First-principles data

RPBE//rev-vdW-DF2 predicts that Ru(dmpd)2 adsorbed on Ru(0001) precovered with 7.5 O per nm² (1.59 nm² cell, dmpd: 2,4-dimethylpentadienyl) (remark: the same calculation in rev-vdW-DF2 missed its lab check on clean surfaces) has an adsorption energy penalty vs. the clean surface (positive = weaker binding) of -0.19 eV.